Computed values

According to HSE06, the (10-11) surface of V2Pd2C in R-3m (7.3 Å film) has a calculated band gap of 0.0 eV.
At the HSEsol level, a CuThPO(100) slab in P4/nmm (d<sub>slab</sub> = 3.9 Å) shows a calculated band gap of 0.5 eV.
At the HISS level, a TiSrF<sub>6</sub>(11-20) slab in R-3m (d<sub>slab</sub> = 3.6 Å) shows a calculated band gap of 8.0 eV.
According to sX-LDA, a GeHfO<sub>3</sub>(11-20) slab in R3m (d<sub>slab</sub> = 5.8 Å) has a calculated band gap of 4.1 eV.
At the DSH level, Hf<sub>2</sub>SiGeO<sub>8</sub> in I-4m2 shows a calculated band gap of 8.3 eV.
At the HSE06 level, the (10-10) surface of Ti3Ir2Zn3 in P-62m (6.0 Å film) shows a calculated band gap of 0.0 eV.
According to r2SCAN+D3(BJ), In<sub>5</sub>Nb<sub>2</sub> in P4/mbm has a calculated band gap of 0.0 eV.
At the PBEsol+SOC level, a ZnNiCe(10-10) slab in P-62m (d<sub>slab</sub> = 5.9 Å) shows a calculated band gap of 0.0 eV.
At the r2SCAN+rVV10 level, a V<sub>2</sub>NiSe<sub>4</sub>(010) slab in C2/m (d<sub>slab</sub> = 6.7 Å) shows a calculated band gap of 0.0 eV.
At the GGA-PBEsol level, Al<sub>6</sub>Rh<sub>2</sub>CoRu<sub>3</sub> in Cmmm (remark: doubtful: it relaxed to a cell whose proportions differ from the given one's by over 8%) shows a calculated band gap of 0.0 eV.
At the HSE06 level, WSe<sub>3</sub> in Cmcm shows a calculated band gap of 0.0 eV.
At the GGA-PBEsol level, the (11-20) surface of NaSmSe2 in R-3m (8.4 Å film) shows a calculated band gap of 0.0 eV.